Calculated properties

Zr₃Ti₂Sb₃S (space group P6₃/mcm, #193), pair: Ti Zr by PET-MAD, in a cluster expansion on structures that the potential relaxed and DFT didn't (remark: or higher) => temperature of complete disorder from a cluster expansion fitted to a machine-learned potential 4000 K